At the r2SCAN+rVV10 level, LaZnI [P-3m1, No. 164] shows a total magnetic moment per atom of 0.00 Bohr magnetons per atom.

At the r2SCAN level, Mn₄Co₂Ge₃ [Ima2, No. 46] shows a total magnetic moment per atom of 1.09 Bohr magnetons per atom.